{"compound": "TiNi2", "space_group": "No. 63", "system": "+2% uniaxial strain along [010]", "method": "MEAM (force field)", "remark": "doubtful: it relaxed to a cell whose proportions differ from the given one's by over 8%", "strain-induced change in total energy [meV atom⁻¹]": 2.328, "applied uniaxial stress (σ > 0 for tension) [GPa]": 2.868}
{"compound": "LaScO2S", "space_group": "No. 99", "method": "r²SCAN", "remark": "without LO-TO splitting", "ω_max(Γ) [1/cm]": 490}
{"compound": "Li2SiO3", "space_group": "Cc", "method": "r²SCAN+D3(BJ)-ATM", "effective mass of electrons [m₀]": 0.55}
{"compound": "Ni2SnIn", "space_group": "P4/mmm", "method": "HSE", "atomic volume [Å^3/atom]": 15.2}
{"compound": "MgAgAsO4", "space_group": "No. 63", "method": "MACE-MPA-0+D3(BJ) (machine-learned potential)", "formation enthalpy [eV/atom]": -1.64}
{"compound": "Li2LaInTe4", "space_group": "No. 10", "method": "PET-MAD-S 1.6 (machine-learned potential)", "G_VRH [GPa]": 18.47, "aggregate Young's modulus Y (VRH) [GPa]": 46.62, "Voigt-Reuss-Hill Poisson ratio ν_VRH": 0.262, "longitudinal acoustic velocity (polycrystalline average) [km s⁻¹]": 3.233, "isotropic aggregate VS [km s⁻¹]": 1.836, "Debye temperature from elastic constants [K]": 196.7}
{"compound": "LiLa2AuO2Se2", "space_group": "P-4m2", "method": "r²SCAN", "remark": "without LO-TO splitting", "ω_max(Γ) [1/cm]": 440}
{"compound": "scandium oxyorthosilicate (Sc2SiO5)", "space_group": "No. 141", "method": "r²SCAN", "lattice parameter a [angstrom]": 5.585, "c-axis lattice parameter [angstrom]": 12.72, "ρ [g/cm3]": 3.315, "⟨dNN⟩ [angstrom]": 1.814, "experiment": "Sc2SiO5 (C2/c): density = 3.49 g/cm³"}
{"compound": "In2AlN3", "space_group": "No. 164", "system": "at 6 GPa", "method": "GGA-PBEsol", "calculated band gap Eg [eV]": 1.38}
{"compound": "HfZr3Hg2", "space_group": "No. 99", "method": "HISS", "K0 [GPa]": 119}
{"compound": "HfCu2Al", "space_group": "P63/mmc", "method": "DFT-LDA", "remark": "doubtful: it includes the strain energy of another functional's geometry", "formation enthalpy [eV/atom]": -0.36}
{"compound": "BaO", "space_group": "P42/mnm", "method": "WC", "calculated direct gap Eg,dir [eV]": 1.891, "experiment": "BaO (NaCl type, Fm-3m): smallest direct gap = 3.98 eV (single crystal, 2 K, direct gap at X point)"}
{"compound": "LiAgIn2Te4", "space_group": "No. 82", "system": "on the lattice of LiAgGa2Te4", "method": "GGA-PBEsol", "remark": "doubtful", "average ε∞": 9.231, "long-wavelength refractive index n∞ averaged over polarisation directions": 3.038}
{"compound": "La2Pd2Si", "space_group": "Immm", "method": "PET-OMAD-S (machine-learned potential)", "atomic volume [Å^3/atom]": 21.5}
{"compound": "potassium selenide (K2Se)", "space_group": "No. 62", "method": "HSE", "calculated band gap Eg [eV]": 2.88}
{"compound": "ZrNbCu2Si4", "space_group": "No. 99", "method": "PET-OMAD-S (machine-learned potential)", "G_VRH [GPa]": 88.07, "aggregate Young's modulus Y (VRH) [GPa]": 218.9, "single-crystal elastic constant C11 [GPa]": 236.0, "single-crystal elastic constant C12 [GPa]": 116.6, "single-crystal elastic constant C13 [GPa]": 93.87, "single-crystal elastic constant C33 [GPa]": 203.4}